Q: What does rev-vdW-DF2 give for the loss of one H atom from adsorbed HCOOH to the Mo(110) surface, leaving COOH* and H*, at a fluorine precoverage of 7.1 atoms per nm² (1.12 nm² surface supercell) (remark: the barrier may be too high, as the path starts above the reactants' lowest state; the layer rearranges into a higher form than its reference, and a lower one may exist)?
A: The C-H distance in the transition state (breaking bond) is 1.44 Å, the magnitude of the transition state's imaginary frequency (rigid slab) is 544 cm-1, the net Bader charge on the adsorbate in the transition state is -0.82 e and the zero-point correction to the forward barrier is -0.14 eV.